{"formula": "ScAl", "sg": "Pm-3m", "case": "Bi migration by the vacancy mechanism, starting from Bi on Sc's site and a vacancy of Sc, whose lowest pair has Bi moved to Al's site", "xc": "optB86b-vdW on r²SCAN geometries", "remark": "the same calculation in r2SCAN missed its lab check; the whole cell distorts, so it may depend on the cell's size; may not be converged with the cell's size; an upper bound", "Q at fixed vacancy concentration [eV]": 0.90}